{"formula": "Gd₂Ir₃Rh₃C₂", "sg": "R3̄m, rhombohedral", "case": "m/n superlattice, m = 1, n = 1", "xc": "PBEsol+DMFT", "remark": "doubtful: differences from other cells or methods may come from unequal k-meshes, smearings or other settings", "ratio of the quasiparticle effective mass to the band mass": 1.058}